Ag2Al2SeS3 in C2 was studied in PBEsol, where its smallest first-neighbour distance of silver equals 2.500 angstrom and its largest Ag–ligand distance in the first coordination shell equals 2.627 angstrom.
Co2Ag3Cu in P2/m was studied in PBEsol, where its smallest first-neighbour distance of silver equals 2.628 angstrom and its largest Ag–ligand distance in the first coordination shell equals 2.822 angstrom.
Within PBE, epsilon-Ag2V4O11 in C2/m is found to have a smallest first-neighbour distance of silver of 2.310 angstrom and a largest Ag–ligand distance in the first coordination shell of 2.423 angstrom.